Formula  Space group  System  Functional  Remark  Result
beta-silicon nitride  -  P_{Si}–P_{Si} complex, charge +1, spin 1/2, about C1 symmetry, nucleus: N with 1 P at 1.69 Å and 2 Si at 1.72 to 1.76 Å, 1.69 Å from the atom with the most spin  PBEsol on HSE06 geometries  this charge is never the stable one  isotropic ¹⁴N hyperfine coupling a 45.2 MHz; axial ¹⁴N hyperfine coupling b (A∥ = a + 2b) 4.10 MHz; quadrupole coupling eQVzz/h of ¹⁴N -2.58 MHz; net spin on the atom (in its Voronoi cell) 0.097 electrons
gallium(III) nitride  -  Al_{Ga}–Va_{Ga} complex, charge 0, spin 3/2, about Cs symmetry, nucleus: N with 3 Ga at 1.92 to 1.93 Å, with the most spin, mean of 2 alike  r²SCAN on HSE06 geometries  in a test radical the isotropic part was over 25% off the all-electron value  isotropic ¹⁴N hyperfine coupling a 18.4 MHz; axial ¹⁴N hyperfine coupling b (A∥ = a + 2b) 10.6 MHz
aluminum nitride  -  point defect Va_{Al}, charge -2, spin 1/2, about Cs symmetry, nucleus: N with 3 Al at 1.87 to 1.88 Å, with the most spin  PBEsol on HSE06 geometries  -  isotropic ¹⁴N hyperfine coupling a 19.3 MHz; axial ¹⁴N hyperfine coupling b (A∥ = a + 2b) 27.5 MHz; quadrupole coupling eQVzz/h of ¹⁴N 3.76 MHz; net spin on the atom (in its Voronoi cell) 0.609 electrons
orthorhombic disilicon dinitride oxide  Cmc2_1  point defect P_{Si}, charge 0, spin 1/2, about C1 symmetry, nucleus: N with 1 P at 1.70 Å and 2 Si at 1.73 to 1.75 Å, 1.7 Å from the atom with the most spin  DD-PBE0 on HSE06 geometries  this charge is never the stable one  isotropic ¹⁴N hyperfine coupling a 23.9 MHz; axial ¹⁴N hyperfine coupling b (A∥ = a + 2b) 1.97 MHz; quadrupole coupling eQVzz/h of ¹⁴N -3.05 MHz; net spin on the atom (in its Voronoi cell) 0.046 electrons